ordered Hf₀.₅Zr₀.₅S₂ in Pmmn | PBE | conduction-band effective mass: 0.53 m_0